Computed values

compound & theory & work of interfacial separation [J m-2] & shortest interatomic distance across the interface [Å] & interfacial dipole [eV] \\
\hline
trigonal SrMg2N2 (0001) on top of rhombohedral RbHoSe2 (11-20), coincidence cell 2 & r2SCAN+rVV10 & 0.804 & 2.21 & -0.680 \\
hexagonal molybdenum disulfide (0001) on top of tetragonal magnesium fluoride (101) & r2SCAN+rVV10 & 0.290 & 2.98 & -0.0647 \\